According to r2SCAN, HfNbCN (R3m, #160) ([0001] axis strained uniaxially by -0.5%) has a DOS near EF (about ±0.2 eV) of 0.324 states/eV per atom and a mean Fermi speed of 6.726 10⁵ m/s. At the PBE0 level, In4PAsSb2 (Aem2) (remark: doubtful: it includes the strain energy of another functional's geometry) shows a relative energy vs. I-4 ordering of 1.577 meV atom⁻¹. According to r2SCAN, Ge2Si (P3m1, #156) ([11-20] axis strained uniaxially by +2%) has a total energy per atom referenced to zero strain of 4.001 meV atom⁻¹ and an axial stress under uniaxial loading (tensile positive) of 3.031 GPa. According to PBE, ScCdGe (P63mc) has an average volume per atom of 20.2 Å³/atom. According to r2SCAN, Li2MnN2 (P-3m1, #164) (+1.5% axial strain along [1-100] at fixed cross-section) (remark: without LO-TO splitting) has a highest optical phonon frequency at Γ of 677 cm⁻¹. According to LDA, a freestanding sheet of MoSTe (-1.5% in-plane biaxial strain) (remark: doubtful) has a conduction band minimum below the vacuum level of 3.49 eV. According to PBE+U, cubic BaMoO3 has a DOS near EF (about ±0.2 eV) of 0.402 states/eV per atom. At the LDA level, Sb2Te2S (R3m) (remark: without LO-TO splitting) shows a highest optical phonon frequency at Γ of 207 cm⁻¹. At the MACE-MPA-0 (machine-learned potential) level, ordered Cs0.5K0.5PbI3 (P4/mmm, #123) (remark: without LO-TO splitting) shows a highest optical phonon frequency at Γ of 128 cm⁻¹. At the MACE-MPA-0 (machine-learned potential) level, HfZr2S6 (Immm, #71) (remark: without LO-TO splitting) shows a highest optical phonon frequency at Γ of 265 cm⁻¹. According to LDA, ordered Ba0.5Sr0.5ZrO3 (P4/mmm, #123) (pressurized to 12 GPa) has a conduction-band effective mass of 0.45 m_0. At the GW (G0W0@PBE) level, ZnCl2 (R-3m, #166) shows a calculated band gap of 6.27 eV.